[GFN1-xTB (tight binding)] 4H-Ag (P63/mmc), -1% biaxial strain in the (0001) plane: lowest zone-center optical phonon frequency (negative if imaginary) = 43.00 cm-1